Simulation summary

Cr1 Se4 Ti2 (C2/m, monoclinic) / r2SCAN / calculated E_g 0.00 eV
FePt8 (I4/mmm) / PBEsol / mean current spin polarization ⟨P⟩ (e-ph scattering only) 30 % / phonon-limited current spin polarization P, maximized over direction 31 % / abs(mean current spin polarization), e–ph scattering only 30 % / electrical resistivity due to phonon scattering at room temperature along the least resistive direction 8.73 μΩ cm
Ir1 Sn1 Te1 (P2₁/c, monoclinic) / r2SCAN / total magnetic moment per atom 0.00 μB per atom
YTeSe (C2/m) / r2SCAN+rVV10 / mean atomic volume 30.7 Å^3/atom
CsErS2 (R-3m) / HSEsol (remark: 4f moments left out) / total magnetic moment per atom 0.00 μB per atom
As1 Li1 Ni1 O4 (Imma, orthorhombic) / Meep, on r2SCAN+U with the gap of HSE06 / extinction ratio of the wire grid at 248 nm 0.6 dB / wire-grid polarizer transmittance at 248 nm 98 %
Tl2Pt3SnS6 (P-3m1) / r2SCAN (remark: without LO-TO splitting) / top zone-centre optical mode 342 cm-1
(110) Se1 V3 surface (I-42m, tetragonal) / r2SCAN / E_vac − E_F 4.12 eV
CuAlTe2 (I-42d) / Boltzmann equation in r2SCAN+rVV10 / ratio of maximum to minimum directional lattice thermal conductivity at room temperature from the Boltzmann transport equation with the r2SCAN functional 1.03 / minimum principal component of κ_ph(300 K) from the BTE at the r²SCAN level 10.71 W/m·K / mean phonon Γ/ω (r2SCAN+vdW, 300 K) 0.9 % / average lattice thermal conductivity at room temperature from the Boltzmann transport equation with r2SCAN 10.94 W/m·K [experiment: thermal conductivity 0.032 W/(cm K) (chalcopyrite)]
CdZn4O5 (I-4m2) / r2SCAN / mass per unit volume 5.97 g/cc / decomposition energy ΔE_d (compound minus competing phases) 37 meV atom⁻¹ / cohesive energy 3.61 eV atom⁻¹
Cs2PdCl6 (Fm-3m) / Boltzmann equation in r2SCAN+rVV10 / coherence fraction κ_C/(κ_P + κ_C) at room temperature from r2SCAN BTE calculations 8.83 % / ratio of maximum to minimum directional lattice thermal conductivity at room temperature from the Boltzmann transport equation with the r2SCAN functional 1.00 / minimum principal component of κ_ph(300 K) from the BTE at the r²SCAN level 1.09 W/m·K / mean relative phonon linewidth at room temperature (BTE, r2SCAN) 4.63 % / mean phonon thermal conductivity κ_ph at room temperature calculated using r2SCAN with van der Waals corrections 1.1 W/m·K
Ca3 O4 Zn1 (Cm, monoclinic) / HSE06 / calculated lowest direct bandgap 3.79 eV